Simulation summary

| Compound | System | Method | Remark | Stable charge across the gap of bixbyite In2O3 [e] |
|---|---|---|---|---|
| an O vacancy with added 2 F near the interface of amorphous Al2O3 on bixbyite In2O3(001) | 1.9 Å into the amorphous Al2O3 from interface 1 | HSE06 | one site in one model; shallow levels aren't counted | 0.00 |